DFT results

[DFT (r2SCAN)] Ba2NiRh3Sn4 (P-4m2): states at the Fermi level per eV per atom of its element (Ba 5d) = 0.54, states at the Fermi level per eV per atom of its element (Ni 3d) = 0.87, states at the Fermi level per eV per atom of its element (Rh 4d) = 0.78, states at the Fermi level per eV per atom of its element (Sn 5s) = 0.062, states at the Fermi level per eV per atom of its element (Sn 5p) = 0.58
[DFT (r2SCAN)] ScNi2In2 (P-3m1): states at the Fermi level per eV per atom of its element (Sc 3d) = 0.39, states at the Fermi level per eV per atom of its element (Ni 3d) = 0.28, states at the Fermi level per eV per atom of its element (In 5s) = 0.024, states at the Fermi level per eV per atom of its element (In 5p) = 0.26
[DFT (r2SCAN)] Mg2TcGa3 (R-3m, rhombohedral): states at the Fermi level per eV per atom of its element (Tc 4d) = 0.97, states at the Fermi level per eV per atom of its element (Ga 4s) = 0.026, states at the Fermi level per eV per atom of its element (Ga 4p) = 0.21
[DFT (r2SCAN)] Sr2Pd2Sn (Fdd2, orthorhombic): states at the Fermi level per eV per atom of its element (Sr 4d) = 0.096, states at the Fermi level per eV per atom of its element (Pd 4d) = 0.030, states at the Fermi level per eV per atom of its element (Sn 5s) = 0.007, states at the Fermi level per eV per atom of its element (Sn 5p) = 0.090
[DFT (r2SCAN)] Cu3Ag (C2/m, monoclinic): states at the Fermi level per eV per atom of its element (Cu 3d) = 0.092, states at the Fermi level per eV per atom of its element (Ag 4d) = 0.051
[DFT (r2SCAN)] IrPt2 (I4/mmm, tetragonal): states at the Fermi level per eV per atom of its element (Ir 5d) = 2.21, states at the Fermi level per eV per atom of its element (Pt 5d) = 1.41
[DFT (r2SCAN)] La2Rh3GaGe4 (P-4m2): states at the Fermi level per eV per atom of its element (Ge 4p) = 0.37
[DFT (r2SCAN)] BaCuGe (Pnma, orthorhombic): states at the Fermi level per eV per atom of its element (Ba 5d) = 0.40, states at the Fermi level per eV per atom of its element (Cu 3d) = 0.20, states at the Fermi level per eV per atom of its element (Ge 4s) = 0.027, states at the Fermi level per eV per atom of its element (Ge 4p) = 0.81
[DFT (r2SCAN)] Pt3Zn5 (Cmmm): states at the Fermi level per eV per atom of its element (Pt 5d) = 0.16, states at the Fermi level per eV per atom of its element (Zn 3d) = 0.006
[DFT (r2SCAN)] CaMgSn (P-62m, hexagonal): states at the Fermi level per eV per atom of its element (Ca 3d) = 0.003, states at the Fermi level per eV per atom of its element (Sn 5s) = 0.00, states at the Fermi level per eV per atom of its element (Sn 5p) = 0.009
[DFT (r2SCAN)] Mn2Au (I4/mmm, tetragonal): states at the Fermi level per eV per atom of its element (Mn 3d) = 0.17, states at the Fermi level per eV per atom of its element (Au 5d) = 0.028
[DFT (r2SCAN)] Sc2Mg2AuCd3 (P-4m2, tetragonal): states at the Fermi level per eV per atom of its element (Sc 3d) = 0.74, states at the Fermi level per eV per atom of its element (Au 5d) = 0.058, states at the Fermi level per eV per atom of its element (Cd 4d) = 0.008